A two-dimensional (2D) nanosheet of tungsten sulfoselenide (WSeS) (space group C2/m) (1 monolayer) was studied in PET-OMAD-S+D3(BJ) (machine-learned potential), where its cleaving energy equals 0.89 J/m2. Within PET-MAD-S 1.6+D3(BJ) (machine-learned potential), a sheet of NbMoReS6 (space group Cm) (3 layers) is found to have a cleaving energy of 0.50 J/m2. A sheet of hexagonal GaTe (space group P63/mmc) (1 layer) was studied in PBE+D3(BJ), where its cleaving energy equals 0.31 J/m2. A two-dimensional (2D) nanosheet of Hg$_2$PI (space group R3m) (N = 2 layers) was studied in vdW-DF-cx, where its cleaving energy equals 0.37 J/m2. A two-dimensional (2D) nanosheet of MoReS$_4$ (space group Pm) (N = 2 layers) was studied in PBE+D3(BJ), where its cleaving energy equals 0.59 J/m2. Within r2SCAN+rVV10, a sheet of CrSBr (space group Pmmn) (1 layer) is found to have a cleaving energy of 0.24 J/m2. Within PBE+D3(BJ), a two-dimensional (2D) nanosheet of CuClBr (space group Cm) (N = 3 layers) is found to have a cleaving energy of 0.28 J/m2. Within PBE+D3(BJ), a two-dimensional (2D) nanosheet of zirconium diselenide (ZrSe$_2$) (space group P6$_3$/mmc) (N = 3 layers) is found to have a cleaving energy of 0.45 J/m2. Within r2SCAN+D3(BJ), a sheet of Ca2CuO2Br2 (space group I4/mmm) (1 layer) is found to have a cleaving energy of 0.32 J/m2. Within PBE+D3(BJ), a two-dimensional (2D) nanosheet of molybdenum ditelluride (MoTe$_2$) (space group P2$_1$/m) (N = 3 layers) is found to have a cleaving energy of 0.62 J/m2. Within PET-OMAD-S+D3(BJ) (machine-learned potential), a two-dimensional (2D) nanosheet of 3R-tungsten disulfide (space group R3m) (N = 3 layers) is found to have a cleaving energy of 0.96 J/m2. Within rev-vdW-DF2, a two-dimensional (2D) nanosheet of ordered SnS$_{0.5}$Se$_{0.5}$ (space group Pmc2$_1$) (N = 2 layers) is found to have a cleaving energy of 0.49 J/m2.